1. SiGe (space group F-43m) doped with O to 1.5×10²¹ cm⁻³ (6.25% substitution of Si), ordered alloy, periodic array of neutral dopants, at the undoped r2SCAN lattice, second-lowest competing form, site symmetry -43m: DFT-r2SCAN (remark: not checked against measurements) energy relative to the lowest-energy form with site symmetry mm2 0.10 eV, avg. NN bond length at the O atom 2.221 Å, O displacement from the substitutional site 0.00 Å